Computed values

Calculations on Sr2PdAu3Ga4 in P-4m2 with DFT (r2SCAN) yield a states at the Fermi level of 0.46 per eV per atom.
Calculations on GdMgGa in P-62m with DFT (r2SCAN) yield an elastic constant (C11) of 115 GPa, an elastic constant (C12) of 27.4 GPa, an elastic constant (C13) of 40.4 GPa, an elastic constant (C33) of 111 GPa and an elastic constant (C44) of 65.1 GPa.
With DFT (r2SCAN), we obtain for SrZnIn in Pnma a nearest neighbours (Zn–In) of 2.80 Å and a nearest neighbours (Sr–Zn) of 3.33 Å.
With DFT (r2SCAN), we obtain for Ti3CrIr2 in P4/mmm an energy of formation of -0.67 eV per atom.